Formula; System; Functional; Remark; Result
NiAl(110) (clean surface); "Ni atom (in C3NiO3; bonded to 3 C, and to 2 Ni and Al of the surface) of reacted Ni(CO)4 (split into C3NiO3 (on Al and Ni) and CO (on Ni)), adsorbed at a surface density of 1.08 × 10¹⁴ per cm²"; r2SCAN ΔSCF on r2SCAN+rVV10 geometries; "its lab check passed, but had no case like this; other products may be lower; less sure for a transition metal in a compound"; "Ni 2p3/2 BE (vs. EF, one-point calibration to experiment) 853.77 eV; Ni 2p3/2 chemical shift referenced to the substrate's own Ni 2p3/2 line 0.90 eV; ΔBE_initial(Ni 2p3/2) vs. substrate peak 0.69 eV; final-state relaxation term in BE(Ni 2p3/2) − BE(substrate Ni 2p3/2) 0.21 eV"
clean (010) face of orthorhombic NiSi (Pnma, shortest axis b); "surface Ni atom (bonded to 4 Si, and to Si of the adsorbate; level with the adsorbate-free surface's top heavy atom) beside reacted Si2Cl6 (split into Cl4Si2 (on Ni and Si) and 2 × Cl (on Si)), adsorbed at a surface density of 0.89 × 10¹⁴ per cm²"; PBEsol ΔSCF on r2SCAN+rVV10 geometries; "its lab check passed, but had no case like this; the thin slab distorts; the surface is metastable, as it has a lower form; its calibration, in a metal, may not carry over; other products may be lower"; Ni 2p3/2 BE (vs. EF, one-point calibration to experiment) 853.63 eV